DFT-PBEsol gives PZO (PbZrO3) [R-3] an average high-frequency dielectric constant of 5.326, a long-wavelength refractive index n∞ averaged over polarisation directions of 2.308 and a birefringence n∥ − n⊥ relative to the optic axis of -0.106. Experiment gives PbZrO3 (Pbam) an electronic permittivity of 4.8 and a refractive index of 2.16 (at 589 nm, least principal value).
DFT-r2SCAN gives MgCdZn2S4 [I-42m] an a-axis lattice constant of 5.550 Å, a c of 11.26 Å, a ρ of 3.788 g/cm^3, an average nearest-neighbor distance ⟨dNN⟩ of 2.385 Å, a d_min(Zn–first shell) of 2.354 Å and a distance from Zn to its farthest first-shell neighbor of 2.354 Å.
MACE-MPA-0 (machine-learned potential) predicts that TiNbW2N4 [Pmm2] (remark: without LO-TO splitting) has a highest phonon wavenumber at q = 0 (without LO–TO splitting) of 562 cm^-1.
HISS gives TaW5 [Cmmm] a Debye characteristic temperature from elastic data of 382.7 K.
DFT-r2SCAN predicts that MgCd4Te5 [I-4m2] has a formation enthalpy of -0.7 eV atom⁻¹.
DFT-r2SCAN predicts that SrGeP2 [I-42d] has a V/N of 24 Å3/atom.
DFT-r2SCAN predicts that Cu2CdGeSSe3 [Cm] (at 3 gigapascals) has a V/N of 21 Å3/atom.
SevenNet-0+D3(BJ) (machine-learned potential) gives Ag4Au2TaNbS8 [P-4m2] a minimum optical phonon frequency ω_min at the Γ point (imaginary modes negative) of -26.52 cm^-1.
DFT-PBEsol gives ScAg2Ga [P4/mmm] (remark: without LO-TO splitting) a highest phonon wavenumber at q = 0 (without LO–TO splitting) of 218 cm^-1.
DFT-HSE06 gives eta-AuSn4 [Ccce] (+1.6% uniaxial deformation along [100]) (remark: doubtful) a total energy per atom referenced to zero strain of 1.003 meV atom⁻¹.
rSCAN predicts that BaAl2ZrO6 [P-3m1] has a calculated direct band gap of 2.828 eV.
AK13 predicts that Na3CrH6 [R-3] has a net spin moment of 0.3 μB/atom.
PET-OMat-S (machine-learned potential) gives BeHg3S4 [I-42m] a formation enthalpy of -0.3 eV atom⁻¹.
SevenNet-0 (machine-learned potential) predicts that Sr3ZnN [Pm-3m] has a formation enthalpy of -0.4 eV atom⁻¹.
DFT (LDA) gives O [C2/m] (remark: without LO-TO splitting) a highest phonon wavenumber at q = 0 (without LO–TO splitting) of 1605 cm^-1.
DFT-HSE06 predicts that BeAg2SnTe4 [I-42m] (+1.5% shear strain between [100] and [001]) (remark: doubtful) has a calculated electronic band gap of 0.4 eV.
OFR2 predicts that MgLaAg2 [Fm-3m] has a V/N of 23 Å3/atom.
r2SCAN0 predicts that Ca8N2Sb2TeSe [Amm2] has a calculated direct band gap of 2.753 eV.
MACE-MPA-0 (machine-learned potential) predicts that MgCN2 [P63/mmc] has a V/N of 11 Å3/atom.
DFT-PBEsol gives RbInO2 [R-3m] a K0 of 95 GPa.
r2SCAN+rVV10 predicts that Ta2WPtSe8 [P3m1] has a formation enthalpy of -0.6 eV atom⁻¹.
DFT-r2SCAN gives CoNiHg2 [P4/mmm] a V/N of 16 Å3/atom.
PET-MAD-S 1.6 (machine-learned potential) predicts that In3GaSbPAs2 [Cm] has a formation enthalpy of -0.3 eV atom⁻¹.
DFT-r2SCAN gives Cs3SbF6 [R3] a V/N of 24 Å3/atom.
MS-PBEl predicts that BaAu2AlGe [F222] has a N(E) within ~0.4 eV of EF of 0.435 states/eV per atom.
DFT-HSE06 predicts that GaBiS2 [P2/c] has a N(E) within ~0.2 eV of EF of 0.087 states/eV per atom.
DFT-r2SCAN predicts that TaAgNi2 [I4/mmm] has a V/N of 14 Å3/atom.
DFT-r2SCAN predicts that CdAlSbSe [R3m] has an orientationally averaged effective hole mass (harmonic average) of 0.209 m_0.
DFT-r2SCAN gives AlB2-type tantalum diboride [P6/mmm] a ρ of 12.30 g/cm^3, an average nearest-neighbor distance ⟨dNN⟩ of 2.000 Å, an a-axis lattice constant of 3.089 Å, a c of 3.310 Å and an average bond length from Ta to its 12 closest atoms of 2.433 Å. When TaB2 (P6/mmm) is measured, the density is 12.6 g/cm³ (298 K) and a = 3.088, c = 3.226 Å (hexagonal).
DFT-PBEsol predicts that La2Al3Ge [Pmm2] has an intrinsic resistivity at 300 K of 46 μΩ cm.
DFT-PBEsol gives ScCuSe2 [P-3m1] (remark: without LO-TO splitting) a highest phonon wavenumber at q = 0 (without LO–TO splitting) of 276 cm^-1.
DFT-PBEsol predicts that HfZrMoPd [P4mm] has a N(E) within ~0.2 eV of EF of 0.657 states/eV per atom, an avg. Fermi velocity vF of 3.846 10⁵ m/s, a Hill shear modulus of 57.21 GPa, a modulus of elasticity (Hill average) of 153.7 GPa, an elastic stiffness c11 of 258.3 GPa and an elastic stiffness c12 of 129.4 GPa.